First-principles data

HSE run on CdPb₃STe₃ (Amm2), using the Pb₃ZnSTe₃ cell parameters finished: calculated bandgap energy = 0.9 eV
optB88-vdW run on Li2CdSn (F-43m) finished: average volume per atom = 20 Å³ per atom
r²SCAN run on RuFe₂LaSr₂O₉ (P3̄m1) (remark: doubtful: the cell and its end members may not have kept one structure) finished: E_mix (ref. Sr₂LaFe₃O₉ and Sr₂LaRu₃O₉, both P3̄m1) = -27.93 meV/atom
rVV10 run on MnCd₂I₅Cl (Cm) finished: magnetic moment per atom = 0.6 μ_B/atom
GGA-PBEsol run on Cu2CdTiS4 (I-42m) (remark: doubtful) finished: average high-frequency dielectric constant = 11.16, zero-frequency electronic refractive index (directional average) = 3.341
HSE06+D3(BJ) run on GaAlNP (P1) finished: E_mix (ref. Al₂NP and Ga₂NP, both R3m) = -18.91 meV/atom
r²SCAN run on HfTa₂SiC₄ (P3m1) (remark: without LO-TO splitting) finished: top zone-centre optical mode = 791 cm⁻¹
vdW-DF-cx run on SnPdF₆ (R3̄) finished: calculated bandgap energy = 0.0 eV
GGA-PBEsol run on AlSiP (R3m) finished: lowest zone-center optical phonon frequency (negative if imaginary) = 86.98 cm⁻¹, lattice thermal conductivity at 300 K, averaged over x, y and z = 63.87 W/m-K, lattice thermal conductivity perpendicular to the c axis at 300 K = 68.46 W/m-K, phonon thermal conductivity along the c-axis at 300 K = 54.67 W/m-K, orientation-averaged phonon thermal conductivity at 300 K for isotopically pure material = 64.56 W/m-K
GGA-PBEsol run on GaAu₂Ba (R3̄m), using the BaCu₂Ga cell parameters (remark: doubtful) finished: c-axis Drude plasma frequency = 3.365 eV
DD-r2SCANH run on Pb2SnSeTe2 (Imm2) finished: calculated smallest direct gap = 0.540 eV
GGA-PBEsol run on zinc telluride (F4̄3m) (remark: doubtful) finished: εs = 12 [measured: static permittivity = 10 (298 K, unclamped)]